Simulation summary

- beta-Si3N4 in P63/m, C on Si's site, charge 0: r2SCAN meta-GGA Bader charge of N (mean over 4 atoms 1.5 Å from the defect's centre) -1.83 e, Bader charge of Si (mean over 2 atoms 2.8 Å from the defect's centre) 3.08 e, Bader charge of Si (mean over 2 atoms 2.9 Å from the defect's centre) 3.07 e, Bader charge of Si (mean over 4 atoms 3.0 Å from the defect's centre) 3.07 e, Bader charge of N (one atom 3.2 Å from the defect's centre) -2.31 e, Bader charge of N (one atom 3.3 Å from the defect's centre) -2.32 e
- Si in Fd3̄m, No. 227, brittle cleavage on a (111) plane containing an interstitial nitrogen layer, 1.95 N per nm² or 1 per 4 primitive cells of the plane, neutral cell, cut between atomic planes 2.36 Å apart, with N in the crystal before cleaving: r2SCAN meta-GGA Bader charge of N -2.37 e, shortest N-Si distance 1.716 Å, magnetic moment of N 0.05 μB, expansion normal to the sheet 0.04 Å
- ordered Hf₀.₅Zr₀.₅O₂ in Pc, No. 7, C-for-O substitution neighboring a N-for-O substitution, polar orthorhombic phase, Hf and Zr in alternate (001) planes, charge +1, on the O site with 2 Hf at 2.12 to 2.24 Å and 2 Zr at 2.15 to 2.26 Å and the O site with 2 Hf at 2.13 to 2.25 Å and 2 Zr at 2.13 to 2.26 Å, atom: N with 1 C at 1.32 Å, 2 Zr at 2.17 to 2.22 Å and 2 Hf at 2.39 to 2.71 Å, part of the defect: r2SCAN meta-GGA Bader charge of N (ground state) -1.57 e
- amorphous InGaZnO4 with 6.9 OH per nm², N atom (in C8H25N4Sn; bonded to 2 C and Sn, and to Ga of the surface) of reacted Sn(NMe2)4 (turned into C8H25N4Sn (with H from the slab, on Ga and O)), coverage 0.86 per nm²: r2SCAN on r2SCAN+rVV10 geometries (remark: one small patch, and a learned potential made the glass; the surface is metastable, as it has a lower form; other products may be lower) Bader charge of N (ground state) -1.26 e, Bader charge of N (with the core hole, counting its charge) -1.20 e, adsorbate's gain of Bader electrons with the core hole (which overstates the charge transfer) 0.23
- AlN(101̄0) fully covered with Al-NH₂ and N-H groups (one NH₂ per top Al, one H per top N), surface N atom (bonded to 3 Al, and to Al of the adsorbate; 1.7 Å below the adsorbate-free surface's top heavy atom) beside the adsorbed product of the step N-H* + AlMe3 → N-AlMe2* + CH4, coverage 1.08 per nm²: r2SCAN on r2SCAN+rVV10 geometries (remark: the product may have lower forms) Bader charge of N (ground state) -2.41 e, Bader charge of N (with the core hole, counting its charge) -1.78 e
- added nitrogen atom in amorphous Ta₃₆Si₁₄N₅₀, in one cell, at the highest saddle of the easiest endless path, with nearby atoms Si 1.66, Ta 2.03, Ta 2.05 Å away: r2SCAN meta-GGA (remark: a learned potential made the glass) Bader charge of N -1.83 e, rough partial volume of N 13.5 Å³, largest displacement of a host atom (one of Si) 0.64 Å
- pristine ruthenium (0001) substrate, N atom (in C10H24N3W; bonded to C and W, and to Ru of the surface; one of 2 alike) of reacted W(NtBu)2(NMe2)2 (split into C10H24N3W (on Ru) and C2H6N (on Ru)), coverage 0.63 per nm²: r2SCAN on r2SCAN+rVV10 geometries (remark: other products may be lower) Bader charge of N (ground state) -1.15 e, Bader charge of N (with the core hole, counting its charge) -1.13 e, adsorbate's gain of Bader electrons with the core hole (which overstates the charge transfer) 0.84, range of the initial-state N 1s shifts over the like atoms (highest less lowest) 0.22 eV
- c-BN, B interstitial, charge +3, atom: N with 5 B at 1.52 to 1.72 Å, 1.5 Å from the defect: r2SCAN meta-GGA Bader charge of N (ground state) -2.23 e, change in the Bader charge of N (from the perfect crystal) -0.04 e